| Crystal | System | Method | Remark | Result |
|---|---|---|---|---|
| Ru(0001) with a quarter monolayer of atomic oxygen adsorbed at hcp hollows in a (2×2) arrangement | surface Ru atom (bonded to 9 Ru, and to O of the adsorbate; 1.2 Å below the adsorbate-free surface's top heavy atom) beside intact adsorbed iPrOH, adsorbed at an areal density of 0.99/nm² | RPBE ΔSCF on r2SCAN+rVV10 geometries | - | Ru 3d5/2 BE (vs. EF, one-point calibration to experiment) 279.73 eV; XPS chemical shift of Ru 3d5/2 from the substrate component -0.26 eV |
| bare RuAl(110) | surface Ru atom (bonded to H, 6 Al and 4 Ru; 0.1 Å above the adsorbate-free surface's top heavy atom; one of 2 alike) beside intact adsorbed SiMe3(NHSiMe3), coverage 1.00 per nm² | RPBE ΔSCF on r2SCAN+rVV10 geometries | its lab check passed, but had no case like this; its calibration, in a metal, may not carry over; at best metastable, as a reacted form is lower | Ru 3d5/2 BE (vs. EF, one-point calibration to experiment) 278.64 eV |
| (101) face of alpha-cristobalite SiO2 with 2.4 O-bound trimethylsilyl groups and 2.4 OH groups per square nanometre | Ru atom (in O4Ru; bonded to 4 O) of reacted RuO4 (turned into CH3O4Ru (with CH3 from the slab, on Si)), adsorbed at an areal density of 0.61/nm² | HSE06 ΔSCF on r2SCAN+rVV10 geometries | its lab check passed, but had no case like this; one of several forms of this termination; its calibration, in a metal, may not carry over; other products may be lower; less sure, as electrons probably drifted into a level that the hole pulls down; functionals disagree widely; less sure for a transition metal in a compound | Ru 3d5/2 core-level binding energy (CLBE, from the surface's pre-adsorption vacuum level, aligned to one measured peak) 291.64 eV |
| clean Rh(111) | Ru atom (in O3Ru; bonded to 3 O, and to Rh of the surface) of reacted RuO4 (split into O3Ru (on Rh) and O (on Rh)), adsorbed at an areal density of 1.01/nm² | RPBE ΔSCF on r2SCAN+rVV10 geometries | its lab check passed, but had no case like this; its calibration, in a metal, may not carry over; other products may be lower; less sure for a transition metal in a compound | Ru 3d5/2 BE (vs. EF, one-point calibration to experiment) 281.77 eV |
| hydroxylated α-Al2O3(0001), with 15.3 bridging OH per nm² | Ru atom (in C7H9Ru; bonded to 5 C, and to 3 O of the surface) of the adsorbed product of the step O-H* + Ru(EtCp)2 → O-Ru(EtCp)* + EtCpH, coverage 0.73 per nm² | r2SCAN ΔSCF on r2SCAN+rVV10 geometries | its lab check passed, but had no case like this; its calibration, in a metal, may not carry over; the product may have lower forms; less sure for a transition metal in a compound | Ru 3d5/2 core-level binding energy (CLBE, from the surface's pre-adsorption vacuum level, aligned to one measured peak) 284.34 eV |